Calculated properties

Within DFT-PBEsol, Ag₈Y₃ (C2/m, #12) is found to have a frequency of the lowest Γ-point optical mode (negative values denote imaginary frequencies) of 36.70 1/cm. Within r2SCAN+D3(BJ), SnZrS₃Te (Cm, #8) is found to have a density of states within about 0.4 eV of the Fermi energy of 0.151 states/eV per atom.